crystal, case, method, remark, result
the reaction IrH* → Ir* + H* on Ir(111), -, RPBE//rev-vdW-DF2, -, activation barrier from the adsorbed reactant 0.46 eV
the reaction Mo(PF2)2(PF3)2* → Mo(PF2)2(PF3)* + PF3* on Mo(110), -, r2SCAN+rVV10//rev-vdW-DF2, "the same calculation in rev-vdW-DF2 missed its lab check; only an estimate, as no saddle converged", activation barrier from the adsorbed reactant 0.56 eV
"H atom transfer from adsorbed C2H6 to the Si-terminated NiSi2(111) surface, leaving C2H5*", -, rev-vdW-DF2, this method missed its lab check, activation barrier from the adsorbed reactant 1.51 eV; energy of the transition state relative to the gas-phase reactant 1.31 eV
the reaction HCN* → CN* + H* on Si-terminated C54-TiSi2(111), -, r2SCAN+rVV10//rev-vdW-DF2, the same calculation in rev-vdW-DF2 missed its lab check, activation barrier from the adsorbed reactant 1.47 eV; energy of the transition state relative to the gas-phase reactant -0.21 eV
CH3C(C)CC(CH3)CHO(ads) → CH3C(C)CC(CH3)CO(ads) + H(ads) on the Ru(10-11) surface, -, rev-vdW-DF2, this method missed its lab check, activation barrier from the adsorbed reactant 0.15 eV
"IrH(PF3)2* -> Ir(PF3)2* + H* on IrSi(011) with Si termination, in the b < a < c setting", -, RPBE//rev-vdW-DF2, -, activation barrier from the adsorbed reactant 0.44 eV
reaction MoH(Cp)* → Mo(Cp)* + H* on Si-terminated Mo3Si(110), -, r2SCAN+rVV10//rev-vdW-DF2, the same calculation in rev-vdW-DF2 missed its lab check, activation barrier from the adsorbed reactant 0.43 eV
elementary step CoH(PF3)4* → CoH(PF3)3* + PF3* on CoSi(100) with mixed Co/Si termination, -, rev-vdW-DF2, "this method missed its lab check; only an estimate, as no saddle converged", activation barrier from the adsorbed reactant 0.45 eV; energy of the transition state relative to the gas-phase reactant -0.26 eV
elementary step Al(iPr-MeAMD)(C2H5)2* → Al(C2H5)2* + iPr-MeAMD* over NiAl(110) with mixed Al/Ni termination, "iPr-amd: N,N'-diisopropylacetamidinate", RPBE//rev-vdW-DF2, "a much lower path may exist; DFT didn't follow the whole path; the reactant is unbound in this method, so this means little", activation barrier from the adsorbed reactant 2.28 eV
CH2CHCH2O(ads) → CH2CHCHO(ads) + H(ads) on the Rh(111) surface, -, r2SCAN+rVV10//rev-vdW-DF2, the same calculation in rev-vdW-DF2 missed its lab check; the slab's lower magnetic state isn't used, activation barrier from the adsorbed reactant 0.21 eV
the reaction AlHCl* → AlH* + Cl* on W(110), -, optB88-vdW//rev-vdW-DF2, the same calculation in rev-vdW-DF2 missed its lab check, activation barrier from the adsorbed reactant 0.52 eV
CHNH(a) → CH(a) + NH(a) at the Si-terminated CoSi2(111) surface, -, RPBE//rev-vdW-DF2, -, activation barrier from the adsorbed reactant 1.40 eV
dissociation of adsorbed Si2Cl6 into adsorbed SiCl2SiCl3 and Cl on Ni/Si-terminated NiSi(111) at a preadsorbed Si coverage of 2.6 nm⁻², cell cross-section 1.16 nm^2, r2SCAN+rVV10//rev-vdW-DF2, the same calculation in rev-vdW-DF2 missed its lab check on clean surfaces' barriers, activation barrier from the adsorbed reactant 0.52 eV; reverse activation barrier from the separately adsorbed products 1.56 eV; energy of the transition state relative to the gas-phase reactant -0.03 eV
elementary step Ta(CH3O)(NH)* → Ta(CH3OH)N* on the N termination of ε-TaN(10-11), -, RPBE//rev-vdW-DF2, -, activation barrier from the adsorbed reactant 2.25 eV
the reaction CH2NH2* → CHNH2* + H* on Si-terminated tetragonal MoSi2(112), -, optB88-vdW//rev-vdW-DF2, the same calculation in rev-vdW-DF2 missed its lab check, activation barrier from the adsorbed reactant 1.50 eV
the reaction C6H6* → cyclo[CCHCHCHCHCH]* + H* on Si-terminated tetragonal WSi2(112), -, RPBE//rev-vdW-DF2, "the reactant is unbound in this method, so this means little", activation barrier from the adsorbed reactant 0.95 eV
the reaction CCCHCHCHCO* → CCHCHCHCC* + O* on Cu(111), -, r2SCAN+rVV10//rev-vdW-DF2, the same calculation in rev-vdW-DF2 missed its lab check, activation barrier from the adsorbed reactant 0.84 eV
the reaction CH3CH(CH3)NC(CH3)N* → CH3CH(CH3)NCCH3* + N* on Al-terminated θ-CuAl2(001), -, RPBE//rev-vdW-DF2, -, activation barrier from the adsorbed reactant 1.09 eV
CH3NCH2* -> CH3NCH* + H* on γ-TiAl(110) with Al termination, -, optB88-vdW//rev-vdW-DF2, the same calculation in rev-vdW-DF2 missed its lab check, activation barrier from the adsorbed reactant 0.39 eV; energy of the transition state relative to the gas-phase reactant -1.13 eV
reaction Rh(PF3)* → Rh* + PF3* on Al/Rh-terminated RhAl(110), -, rev-vdW-DF2, this method missed its lab check, activation barrier from the adsorbed reactant 1.03 eV